crystal & space group & functional & bulk modulus [GPa] \\
\hline
Hf4AgSnN2 & P-6m2, no. 187 & PET-OMat-S (machine-learned potential) & 145 \\